* diiron arsenide (Fe2As) (P4/nmm): B3LYP (remark: in its own antiferromagnetic order) total magnetic moment per atom 0.00 μB/atom